* Mg2InSbN4 in Pmn21, Bi on Mg's site: the study of a defect in HSE06 (with r2SCAN's lattice and size correction) deepest defect level from the nearest band edge (HSE06) 1.11 eV
* CsCl-type SrTe, bromine substitutional on tellurium (Br_{Te}): a hydrogen-like model (on r2SCAN+rVV10's band mass) (remark: a hydrogen-like estimate) deepest defect level from the nearest band edge (HSE06) 0.01 eV, Br donor level below the conduction band minimum (HSE06) 0.01 eV